According to scalar-relativistic PBE0, the P + As system (two neutral atoms in free space) (lowest electronic state found, relative to the separated-atom limit) (remark: not checked against measurements) has an interaction energy (0.2 Å apart) of 9351.7 eV, an interaction energy (0.25 Å apart) of 5824.8 eV, an interaction energy (0.3 Å apart) of 3771.7 eV, an interaction energy (0.35 Å apart) of 2550.9 eV, an interaction energy (0.4 Å apart) of 1800.6 eV and an interaction energy (0.45 Å apart) of 1320.4 eV. According to ωB97X-D3(BJ), gaseous In(NMe2) (name: (dimethylamido)indium) has a In-N distance of 2.073 Å.